rhombohedral Cs3Pu3SbS8 (space group R-3m), antimony-121 Mössbauer spectra by r2SCAN+rVV10 → isomer shift against InSb (Sb) -8.56 mm/s, quadrupole coupling (Sb) 1.50 mm/s, field gradient Vzz (Sb) -3.43 ×10²¹ V/m², field gradient's asymmetry (Sb) 0.00